| Crystal | Method | Remark | Result |
|---|---|---|---|
| P63/mmc AuSn(10-10) on P-3m1 MgBe2N2(10-11) | r2SCAN+rVV10 | - | shortest film–substrate distance 2.46 Å; interface dipole potential step ΔV 1.25 eV |
| GaN–a-Hf0.9Be0.1O1.9 interface | dielectric-dependent PBE0 | a learned potential made the glass | calculated dielectric film band gap (E_g) 6.089 eV |